Simulation summary

| compound | system | theory | r(O-F) [Å] |
|---|---|---|---|
| gaseous OF⁺ | triplet, cation of: oxygen monofluoride | ωB97X-D3(BJ) | 1.217 |
| gaseous OF | name: oxygen monofluoride | ωB97X-D3(BJ) | 1.334 |